[r²SCAN+rVV10] a free-standing (100) film of 6 cation layers cut from polar orthorhombic (Pca21) ZrO2, polar axis c, 2×1 cell, bare (remark: not checked against measurements): surface stress along the 10.12 Å cell edge (tensile positive) = 0.79 N/m, in-plane surface stress normal to the 10.12 Å lattice vector (positive = tensile) = 0.80 N/m, unsigned shear surface stress along the cell's 10.12 Å side = 5.50 N/m